Calculated properties

| compound | symmetry | case | theory | remark | result |
|---|---|---|---|---|---|
| gas-phase reaction Nb(OMe)5 → NbH(OMe)4 + HCHO | - | - | ωB97M-V//PBE0-D3(BJ) | not checked against measurements | reaction enthalpy change, ΔH_rxn (298 K) 203.9 kJ/mol; ΔrG (298 K, 1 bar) 157 kJ/mol; ΔrG (500 K, 1 bar) 125 kJ/mol; ΔrG (700 K, 1 bar) 93 kJ/mol |
| 4H-SiC | P63mc, #186 | V(C)-Cl(C), kk configuration on C sites, total magnetic moment 0 μ_B for q = +3 and 1 μ_B for q = +2, metastable configuration for q = +3 | HSE06 + one-dimensional multiphonon theory | from an extrapolated curve; other routes probably dominate; such values missed their lab check badly, and real capture can be far faster | direct non-radiative multiphonon capture cross-section for electrons at room temperature, defect initially in charge state +3 9.1e-22 cm²; direct non-radiative multiphonon capture cross-section for electrons at 150 K, defect initially in charge state +3 1.9e-22 cm²; direct non-radiative multiphonon capture cross-section for electrons at 450 K, defect initially in charge state +3 6.8e-21 cm²; direct multiphonon electron capture coefficient at room temperature for the defect in charge state +3 1.8e-14 cm³/s; Ea of the electron capture cross section around 300 K, defect initially in charge state +3 0.10 eV |